DFT results

At the GGA-PBEsol level, Zr2TiSb [P4/mmm] shows a B_0 of 117 GPa.
At the GGA-PBEsol level, Ba3In3Ge2SbO14 [P321] shows a B_0 of 87 GPa.
At the MACE-MPA-0 (machine-learned potential) level, LaTiPt2Al [I-4m2] shows a B_0 of 108 GPa.
According to MACE-MPA-0 (machine-learned potential), Rb2LiAgThO4 [Cm] has a B_0 of 33 GPa.
At the GGA-PBEsol level, Ba3Ag2Cd2As4 [P-3m1] shows a B_0 of 52 GPa.
According to GFN1-xTB (tight binding), Al5P3As2 [C2] has a B_0 of 69 GPa.
According to PET-OMAD-S (machine-learned potential), HfZr3P2 [I4mm] has a B_0 of 142 GPa.
At the GGA-PBEsol level, Al5PSb4 [I-4] shows a B_0 of 59 GPa.
At the rVV10 level, AlAsSe3 [C2/m] shows a B_0 of 24 GPa.
At the PET-OMat-S (machine-learned potential) level, Zr3Ni2Ga [P4/mmm] shows a B_0 of 119 GPa.
According to rVV10, HfZr3Cl8 [R3m] has a B_0 of 41 GPa.
At the HSE level, Cd2HfZn3 [P4/mmm] shows a B_0 of 75 GPa.